Computed values

r2SCAN+D3(BJ)-ATM run on wurtzite GaP in P6₃mc, (101̄0) biaxial strain, ε = +0.75% finished: lowest zone-centre optic mode frequency (negative when imaginary) = 82.11 cm-1, average electronic part of the relative permittivity = 9.202, long-wavelength index of refraction (isotropic average) = 3.034; vs experimental value: unstrained GaP (cubic, F-43m): electronic permittivity = 9; unstrained GaP (zincblende, F-43m): refractive index = 3.452 (about 540-590 nm where possible)
DFT-r2SCAN run on orthorhombic RaAg₂Cl₆ in Immm finished: lowest zone-centre optic mode frequency (negative when imaginary) = 40.04 cm-1
DFT-r2SCAN run on rhombohedral Al₄C₃ finished: lowest zone-centre optic mode frequency (negative when imaginary) = 178.0 cm-1, Tr(κ_L)/3 at 300 K = 29.23 W/(m·K), κ_L perpendicular to c at 300 K = 29.70 W/(m·K), lattice thermal conductivity κ_L along c at 300 K = 28.32 W/(m·K), mean phonon thermal conductivity κ_ph at 300 K, excluding phonon-isotope scattering = 29.29 W/(m·K)
SevenNet-l3i5 (machine-learned potential) run on Rb2InAlS4 in P2/m finished: lowest zone-centre optic mode frequency (negative when imaginary) = 58.99 cm-1